Calculated properties

HgMg₃STe₃ (Pmm2), [100] axis strained uniaxially by +0.5%; vdW-DF2; computed lowest direct band-gap energy E_dir: 1.304 eV